{"formula": "Mg4BeTe5", "sg": "I-4", "xc": "PET-MAD-S 1.6 (machine-learned potential)", "formation energy per atom [eV atom⁻¹]": -0.94}
{"formula": "CuNiMg2", "sg": "Fm-3m", "xc": "HSE06", "incompressibility [GPa]": 79}
{"formula": "D019 InNi3", "case": "at a pressure of 12 GPa", "xc": "PBEsol+DMFT", "maximum long-time d-shell magnetic moment in the paramagnetic phase [μB]": 0.157, "max. d-shell μ_inst [μB]": 0.993, "quasiparticle mass enhancement 1/Z": 1.747}
{"formula": "Au5CaSi2", "sg": "Immm", "case": "+0.5% uniaxial strain parallel to [010]", "xc": "r²SCAN", "density of states N(E) averaged over approximately E_F ± 0.2 eV [states/eV per atom]": 0.294, "total energy per atom referenced to zero strain [meV atom⁻¹]": 0.236, "longitudinal stress in uniaxial tension (+) or compression (−) [GPa]": 0.747}
{"formula": "Ga6Mg2N", "sg": "Fm-3m", "xc": "HSE06", "V/N [Å^3/atom]": 18.2}
{"formula": "RuPd6Fe", "sg": "P4/mmm", "xc": "PBEsol+DMFT", "maximum long-time d-shell magnetic moment in the paramagnetic phase [μB]": 2.980, "max. d-shell μ_inst [μB]": 3.087}
{"formula": "Ir2Si", "sg": "I4/mmm", "case": "with the lattice vectors of Pt2Si", "xc": "r²SCAN", "incompressibility [GPa]": 221}
{"formula": "Ni2ZrMg", "sg": "P4/mmm", "case": "P4/mmm chemical order, 67% hetero-pairs", "xc": "PET-OMat-S (machine-learned potential)", "ΔE vs. Fm-3m order [meV atom⁻¹]": 74.39}